{"compound": "Ti2NbMn3", "space_group": "P4/mmm, No. 123", "method": "rVV10", "density of electronic states g(E) within roughly 0.4 eV on either side of the Fermi level [states/eV per atom]": 1.017}
{"compound": "Cr3N", "space_group": "P312", "method": "PBEsol", "density of electronic states g(E) within roughly 0.4 eV on either side of the Fermi level [states/eV per atom]": 0.992}
{"compound": "Ta3NbCo8", "space_group": "P-4m2", "method": "PBEsol", "density of electronic states g(E) within roughly 0.4 eV on either side of the Fermi level [states/eV per atom]": 1.430, "spin polarization ratio near the Fermi energy [%]": -7.03, "largest single-site spin moment (m_max) [μB]": 0.233}
{"compound": "IrCoCuSi", "space_group": "F-43m, No. 216", "system": "palladium replacing copper (Pd_Cu), 1 in 8", "method": "optB88-vdW", "density of electronic states g(E) within roughly 0.4 eV on either side of the Fermi level [states/eV per atom]": 0.755}
{"compound": "ScS", "space_group": "P63/mmc", "method": "HSE06", "density of electronic states g(E) within roughly 0.4 eV on either side of the Fermi level [states/eV per atom]": 0.329}
{"compound": "Sc2HfFe9", "space_group": "R-3m, No. 166", "method": "PBEsol", "density of electronic states g(E) within roughly 0.4 eV on either side of the Fermi level [states/eV per atom]": 0.999, "spin polarization ratio near the Fermi energy [%]": -4.52, "largest single-site spin moment (m_max) [μB]": 1.693}
{"compound": "C15 TiCr2", "system": "rhodium replacing titanium (Rh_Ti), 1 in 8", "method": "optB88-vdW", "density of electronic states g(E) within roughly 0.4 eV on either side of the Fermi level [states/eV per atom]": 0.901}
{"compound": "U3As4", "space_group": "I-43d, No. 220", "system": "neutral uranium vacancy (V_U), 28-atom cell", "method": "mBEEF", "density of electronic states g(E) within roughly 0.4 eV on either side of the Fermi level [states/eV per atom]": 1.157, "spin polarization ratio near the Fermi energy [%]": 71.36, "net spin magnetic moment per cell [μB]": 18.61, "largest single-site spin moment (m_max) [μB]": 1.865}